We ran DFT-HSE06 on the P–H complex (P_Si–H_i) in 4H-silicon carbide (h configuration on the Si sublattice, M(q = +1) = 1 μ_B, M(q = 0) = 0 μ_B, with the q = +1 state metastable) (remark: one charge is never the lowest (negative U); such values missed their lab check) and found that its emission linewidth at 0 K for electron capture by the +1 charge state is 0.49 eV.

When Rh on Hf's site in monoclinic HfO2 (space group P21/c) (net spin 0 μB at charge -3 and 1 μB at charge -4, in a metastable form at charge -3) is calculated with DFT-r2SCAN (remark: a lower electronic state was found; one charge is never the lowest (negative U); the host also self-traps holes; such values missed their lab check), the spectral width of the emission at T = 0 K (h⁺ capture, initial q = -4) is 0.48 eV.

We ran DFT-HSE06 on interstitial Ru in wurtzite GaN (space group P63mc) (net spin 1 μB at charge +1 and 0 μB at charge 0, in a metastable form at charge +1) (remark: one charge is never the lowest (negative U); the spin is unsure; such values missed their lab check) and found that its spectral width of the emission at T = 0 K (h⁺ capture, initial q = 0) is 0.40 eV.

When C at an interstitial site in β-silicon nitride (μ_tot(q = -3) = 1 μB, μ_tot(q = -4) = 0 μB, q = -3 in a metastable atomic configuration) is calculated with HISS (remark: one charge is never the lowest (negative U); the same atoms are lower as another defect; an unsure charge correction; such values missed their lab check), the spectral width of the emission at T = 0 K (h⁺ capture, initial q = -4) is 0.71 eV.

We ran HISS on a substitutional Pt atom in c-silicon (net magnetization 1 μB (q = +1), 0 μB (q = 0)) (remark: the spin is unsure; such values missed their lab check) and found that its spectral width of the emission at T = 0 K (h⁺ capture, initial q = 0) is 0.13 eV.

We ran HISS on a N dopant on an O site in IGZO (space group P2/m, #10) (cation-ordered structure, O site coordinated by 2 Ga + 2 Zn, average distance 2.03 Å, total magnetic moment 2 μB for q = +1 and 1 μB for q = 0, metastable configuration for q = +1) (remark: one charge is never the lowest (negative U); such values missed their lab check) and found that its emission linewidth at 0 K for electron capture by the +1 charge state is 0.53 eV.

We ran DFT-r2SCAN on an oxygen divacancy (Vac_O–Vac_O) in monoclinic gallium(III) oxide (3-fold Ga-coordinated O site (mean distance 1.91 Å) and 3-fold Ga-coordinated O site (mean distance 1.87 Å), total magnetic moment 0 μB for q = +2 and 1 μB for q = +1) (remark: one charge is never the lowest (negative U); the host also self-traps holes; such values missed their lab check) and found that its spectral width of the emission at T = 0 K (h⁺ capture, initial q = +1) is 0.46 eV.

When a Nb dopant on a Si site in α-quartz silicon dioxide (net magnetization 1 μB (q = 0), 2 μB (q = -1)) is calculated with HISS (remark: such values missed their lab check), the spectral width of the emission at T = 0 K (h⁺ capture, initial q = -1) is 0.65 eV.

We ran DD-r²SCAN on a Ga vacancy defect in CuAu-type GaInAs2 (net magnetization 1 μB (q = -2), 0 μB (q = -3)) (remark: such values missed their lab check) and found that its spectral width of the emission at T = 0 K (h⁺ capture, initial q = -3) is 0.07 eV.

When a Pd dopant on an Al site in sapphire (aluminum oxide) (net magnetization 0 μB (q = +1), 1 μB (q = 0)) is calculated with DFT-HSE06 (remark: such values missed their lab check), the emission linewidth at 0 K for electron capture by the +1 charge state is 0.81 eV and the spectral width of the emission at T = 0 K (h⁺ capture, initial q = 0) is 0.72 eV.

We ran DFT-r2SCAN on a Rh dopant on a Zr site in baddeleyite (zirconium dioxide) (net magnetization 1 μB (q = 0), 0 μB (q = -1)) (remark: such values missed their lab check) and found that its emission linewidth at 0 K for electron capture by the 0 charge state is 0.52 eV.

We ran DFT-r2SCAN on H at an interstitial site in diamond (carbon) (net magnetization 1 μB (q = 0), 0 μB (q = -1)) (remark: such values missed their lab check) and found that its emission linewidth at 0 K for electron capture by the 0 charge state is 0.27 eV and its spectral width of the emission at T = 0 K (h⁺ capture, initial q = -1) is 0.25 eV.